Simulation summary

## RbScGeBr6 (P312)
r²SCAN results
volume: 36.7 Å^3/atom

## Ba4Hf3O10 (I4/mmm)
PBEsol results
volume: 15.2 Å^3/atom